DFT results

[r²SCAN] Sr₂Au₃Sn₄Ge in P-4m2, No. 115: minimum Au–Sn interatomic distance = 2.67 Å, minimum Sn–Ge interatomic distance = 2.78 Å, minimum Sr–Sn interatomic distance = 3.59 Å
[r²SCAN+rVV10] Na3BaSr2Bi3 in Amm2: minimum Na–Bi interatomic distance = 3.17 Å, minimum Sr–Bi interatomic distance = 3.49 Å, minimum Ba–Bi interatomic distance = 3.59 Å